DFT results

When WCr2BiO8 in #65 is calculated with DFT-HSE06, the theoretical bandgap energy is 0.00 eV.